First-principles data

At the PBEsol level, AgZnHgGaS2Se2 (#8) shows a G_VRH of 19.09 GPa, an E_Hill of 51.59 GPa, a maximum phonon frequency at Γ (simulation cell) of 344.6 cm⁻¹, a ΔH_mix relative to AgHg2GaS2Se2 (Cm) and AgZn2GaS2Se2 (Cm) of 6.470 meV atom⁻¹, a Hill-averaged Poisson ratio of 0.351 and an isotropic aggregate VP of 3.743 km/s.